Simulation summary

V5S4 (I4/m)
functional: HSE06
maximum hole effective mass over all directions: 33 m0
m$_h$* (DOS): 9.9 m0
effective density of states at the valence band edge at 300 K: 7.9e+20 per cm³